Calculated properties

Pt interface diffusion at the Cu(111) ∥ TaN(0001) CSL interface (WC-type TaN, Ta termination), matched at 4:3 surface cells, rotated by 30°, TaN strained by -0.6% and -0.6% | DFT-PBEsol (remark: the same calculation in r2SCAN missed its lab check; an idealized interface; may depend on the cell's width) | migration energy of the Pt–vacancy pair on Cu sites along [-101]: 0.93 eV | migration energy of the Pt–vacancy pair on Cu sites along [1-21]: 0.93 eV